Computed values

When La2Os2Ge2C [C2/m, No. 12] is calculated with r2SCAN, the magnitude of CQ(Ge) is 46.5 MHz, the highest-frequency Ge NQR line is 7.65 MHz, the principal EFG component Vzz at the C site is -3.94 ×10²¹ V/m² and the electric field gradient asymmetry η at the carbon nucleus is 0.21.

When LaNiPuO6 [P-31c, No. 163] is calculated with r2SCAN+U, the magnitude of CQ(Ni) is 2.45 MHz, the highest-frequency Ni NQR line is 1.23 MHz, the principal EFG component Vzz at the O site is 4.34 ×10²¹ V/m², the electric field gradient asymmetry η at the oxygen nucleus is 0.81, the magnitude of CQ(O) is 2.69 MHz and the highest-frequency O NQR line is 0.734 MHz.

We ran r2SCAN on Na4In3AlS8 [R-3m] and found that its magnitude of CQ(Al) is 0.646 MHz and its highest-frequency Al NQR line is 0.194 MHz.

When KCa(NH2)3 [P2_1/c, No. 14] is calculated with r2SCAN, the magnitude of CQ(Ca) is 2.41 MHz and the highest-frequency Ca NQR line is 0.508 MHz.

When Zr2Co2Ir2ZnAl [P-4m2] is calculated with r2SCAN, the magnitude of CQ(Zn) is 0.810 MHz, the highest-frequency Zn NQR line is 0.225 MHz, the principal EFG component Vzz at the Al site is 0.11 ×10²¹ V/m², the electric field gradient asymmetry η at the aluminum nucleus is 0.92, the magnitude of CQ(Al) is 0.387 MHz and the highest-frequency Al NQR line is 0.104 MHz.

When BiSbO4 [Cmcm, No. 63] is calculated with r2SCAN, the magnitude of CQ(Sb) is 45.3 MHz and the highest-frequency Sb NQR line is 12.8 MHz.

We ran r2SCAN on NbAlB4 [Immm, No. 71] and found that its magnitude of CQ(Al) is 5.12 MHz, its highest-frequency Al NQR line is 1.43 MHz, its principal EFG component Vzz at the B site is 0.94 ×10²¹ V/m², its electric field gradient asymmetry η at the boron nucleus is 0.38, its magnitude of CQ(B) is 0.926 MHz and its highest-frequency B NQR line is 0.474 MHz.

When Ca2CoIn8 [P4/mmm] is calculated with r2SCAN, the magnitude of CQ(Co) is 2.71 MHz and the highest-frequency Co NQR line is 0.582 MHz.

When Pd5In2Ge [Pbam] is calculated with r2SCAN, the magnitude of CQ(Ge) is 36.9 MHz and the highest-frequency Ge NQR line is 6.08 MHz.

When C7H5NO3S [P2_1/c, No. 14] is calculated with r2SCAN+rVV10, the magnitude of CQ(S) is 10.2 MHz and the highest-frequency S NQR line is 5.09 MHz.

When La5Ru2Bi [I4/mcm, No. 140] is calculated with r2SCAN, the magnitude of CQ(Bi) is 107 MHz and the highest-frequency Bi NQR line is 17.8 MHz.

We ran r2SCAN+rVV10 on CuIBr3 [P-1, No. 2] and found that its magnitude of CQ(I) is 2353 MHz and its highest-frequency I NQR line is 686 MHz.